Simulation summary

With r2SCAN+rVV10, we obtain for the reaction Ru(tmm)(CO)3 → C7H5O3Ru* + H* (by C-H scission; Ru(tmm)(CO)3 = tricarbonyl(trimethylenemethane)ruthenium) at a full inhibitor layer of acetone (bound by acetone → C3H5O* + ½ H2; 4.4 per nm²) on bare (0001) face of ruthenium (slab cell with a surface area of 1.57 nm²) (remark: an unconfirmed saddle; the inhibitors move aside, over an unknown barrier) a C–H distance between the reacting atoms in the transition state of 1.49 Å, a H–Ru distance between the reacting atoms in the transition state of 1.65 Å and a C–Ru distance between the reacting atoms in the transition state of 2.11 Å.
Calculations on the reaction Ru(tmm)(CO)3 → C7H5O3Ru* + H* (by C-H scission; Ru(tmm)(CO)3 = tricarbonyl(trimethylenemethane)ruthenium) at a full inhibitor layer of aniline (bound by aniline → C6H6N* + ½ H2; 3.0 per nm²), less one molecule per cell, on bare (111) face of rhodium (slab cell with a surface area of 0.99 nm²) with r2SCAN+rVV10 (remark: r2SCAN+rVV10's magnetism here may be an artefact) yield a C–H distance between the reacting atoms in the transition state of 1.58 Å, a H–Rh distance between the reacting atoms in the transition state of 1.60 Å and a C–Rh distance between the reacting atoms in the transition state of 2.03 Å.
Calculations on the reaction Hf(OiPr)4 → C12H27HfO4* + H* (by C-H scission; Hf(OiPr)4 = tetraisopropoxohafnium) at a full inhibitor layer of acetic acid (bound by AcOH → C2H3O2* + ½ H2; 6.7 per nm²) on bare (111) face of copper (slab cell with a surface area of 1.48 nm²) with r2SCAN+rVV10 (remark: the inhibitors move aside, over an unknown barrier) yield a C–H distance between the reacting atoms in the transition state of 1.94 Å, a H–Cu distance between the reacting atoms in the transition state of 2.00 Å and a C–Cu distance between the reacting atoms in the transition state of 3.54 Å.
Calculations on the reaction Mo(NMe2)4 → C8H23MoN4* + H* (by C-H scission; Mo(NMe2)4 = tetrakis(dimethylamido)molybdenum) at a full inhibitor layer of aniline (bound by aniline → C6H6N* + ½ H2; 2.7 per nm²), less one molecule per cell, on bare (110) face of tungsten (slab cell with a surface area of 1.48 nm²) with r2SCAN+rVV10 (remark: an unconfirmed saddle) yield a C–H distance between the reacting atoms in the transition state of 1.51 Å, a H–W distance between the reacting atoms in the transition state of 1.83 Å and a C–W distance between the reacting atoms in the transition state of 2.56 Å.
Calculations on the reaction Ru(EtCp)2 → C14H17Ru* + H* (by C-H scission, on the surface's metal atoms; Ru(EtCp)2 = bis(ethylcyclopentadienyl)ruthenium) at a full inhibitor layer of (dimethylamino)dimethyl(octyl)silane (bound by SiMe2(nOct)(NMe2) → SiC12H28N* + ½ H2; 1.1 per nm²) on pristine (100) surface of TiN (slab cell with a surface area of 1.78 nm²) with r2SCAN+rVV10 yield a C–H distance between the reacting atoms in the transition state of 1.69 Å, a H–Ti distance between the reacting atoms in the transition state of 2.06 Å and a C–Ti distance between the reacting atoms in the transition state of 2.29 Å.
Calculations on the reaction Hf(NMe2)4 → C8H23HfN4* + H* (by C-H scission, on the surface's metal atoms; Hf(NMe2)4 = tetrakis(dimethylamido)hafnium) at a full inhibitor layer of aniline (bound by aniline → C6H6N* + ½ H2; 3.9 per nm²), less one molecule per cell, on Mo(110), with half a layer of O in threefold hollows (2×1) (1.82 nm² cell) with r2SCAN+rVV10 yield a C–H distance between the reacting atoms in the transition state of 1.64 Å, a H–Mo distance between the reacting atoms in the transition state of 2.15 Å and a C–Mo distance between the reacting atoms in the transition state of 3.33 Å.
Calculations on the reaction Ru(EtCp)2 → C14H17Ru* + H* (by C-H scission, on the surface's metal atoms; Ru(EtCp)2 = bis(ethylcyclopentadienyl)ruthenium) at a full inhibitor layer of (dimethylamino)trimethylsilane (bound by SiMe3(NMe2) → SiC5H14N* + ½ H2; 2.0 per nm²), less one molecule per cell, on bare tetragonal W2N(001), of the β-Mo2N type (1.46 nm² cell) with r2SCAN+rVV10 (remark: an unconfirmed saddle; its electronic state is in doubt; the slab has a lower form) yield a C–H distance between the reacting atoms in the transition state of 1.48 Å, a H–W distance between the reacting atoms in the transition state of 1.77 Å and a C–W distance between the reacting atoms in the transition state of 2.40 Å.
With r2SCAN+rVV10, we obtain for the reaction Ru(EtCp)2 → C14H17Ru* + H* (by C-H scission; Ru(EtCp)2 = bis(ethylcyclopentadienyl)ruthenium) at a full inhibitor layer of trimethoxy(propyl)silane (bound by Si(nPr)(OMe)3 → SiC6H15O3* + ½ H2; 1.4 per nm²) on bare (0001) face of cobalt (slab cell with a surface area of 1.47 nm²) (remark: an unconfirmed saddle; the inhibitors move aside, over an unknown barrier) a C–H distance between the reacting atoms in the transition state of 1.56 Å, a H–Co distance between the reacting atoms in the transition state of 1.56 Å and a C–Co distance between the reacting atoms in the transition state of 1.98 Å.